Simulation summary

When a free-standing [100] nanowire (d = 0.59 nm) of Co (Fm-3m, cubic) (9-atom repeat unit) is calculated with GGA-PBEsol, the mean bond-length relaxation (d_relaxed − d_ideal)/d_ideal from the ideal cut is -2.9 % and the maximum internuclear distance across the wire is 4.6 Å.
We ran r²SCAN on r²SCAN+rVV10 geometries on a free-standing (001) film of 6 cation layers cut from polar orthorhombic (Pca21) HfO2 (polar axis c, with 2 HCl taken up on each face per 26 Å² cell, faces named by its polarization as cut) (remark: not checked against measurements; the film left that phase as it relaxed, and what it became depends on the search) and found that its surface excess energy per unit area relative to the parent crystal and gaseous HCl at 0 K, averaged over both sides is -0.072 J/m² and its relative energy ΔE taking the bulk m-phase (P21/c) and isolated HCl at 0 K as zero is 42.0 meV per cation.
We ran r²SCAN+rVV10 on wurtzite GaN alloyed with Mg and Nb at 25% and 12.5% of the cation sites, respectively (zero stress, one Ga30Mg12Nb6N48 special quasirandom structure (SQS)) and found that its effective number of nearest neighbors of N is 3.9 and its mean interatomic distance from N to its bonded neighbors is 1.974 Å.
When interstitial F in amorphous In2O3 (at a site where it rests at charge -1 as a fluoride ion, with F bonded to In at 2.15 Å, In at 2.19 Å, Fermi level at the conduction band minimum, against ½F2) is calculated with HSE (remark: a learned potential made the glass; not checked against measurements; one site in one model), the charged-state formation energy (q = -1) is -2.53 eV.